Within DFT-PBEsol, Cd2Hg2SeSTe2 (Pmm2) (-2.25% biaxial strain in the (010) plane, other dimensions held) is found to have a mean nearest-neighbour distance of 2.602 Å, a shortest bond length from Se to its first coordination sphere of 2.607 Å and a maximum first-shell Se–neighbour separation r<sub>max</sub> of 2.660 Å.
Pt (No. 225) was studied in rSCAN, where its mean Fermi speed equals 4.323 10⁵ m/s and its energy with respect to the hexagonal close-packed structure equals -59.56 meV/atom.